Computed values

rhombohedral IrRh [R-3m], neutral Rh-site vacancy, Rh-rich environment, 32 atoms per supercell by r2SCAN (remark: doubtful) => formation energy 1.7 eV